{"compound": "(101) face of α-cristobalite SiO₂ carrying 4.9 OCH₃ per nm²", "system": "etch step (*O)3Si(OCH3) + HF(g) + H2O(g) → (*O)3SiF + CH3OH(g) + H2O(g) (HF replacing OCH3, with H2O as the proton's relay), computational cell spanning 1.63 nm² in the surface plane", "method": "rev-vdW-DF2//r2SCAN+rVV10", "remark": "not checked against measurements", "energy of co-adsorption of both molecules prior to reaction (exothermic negative) [eV]": -1.11, "net energy change from isolated reactants to isolated products [eV]": -0.12, "reaction energy ΔE at the most favourable site found (isolated reactants to isolated products) [eV]": -0.24, "ΔE (separated reactants → adsorbed products) [eV]": -0.25, "ΔE_des for removal of both gas-phase products [eV]": 0.13}